Calculated properties

PET-OMat-S (machine-learned potential) predicts that hexagonal NaC12 in P6/mmm (remark: doubtful: it includes the strain energy of another functional's geometry) has an energy of formation of -0.1 eV per atom. As measured, SrHfO3 (monoclinic) has a formation enthalpy of -1783.6 kJ/mol (298 K). r²SCAN+rVV10 gives tetragonal SrHfO3 in I4/mcm (remark: doubtful: it includes the strain energy of another functional's geometry) an energy of formation of -3.8 eV per atom. SevenNet-l3i5+D3(BJ) (machine-learned potential) gives La2Sc2N3F3 in Pm an energy of formation of -2.6 eV per atom. DFT-r2SCAN gives trigonal WNbMoC3 in P3m1 an energy of formation of -0.1 eV per atom.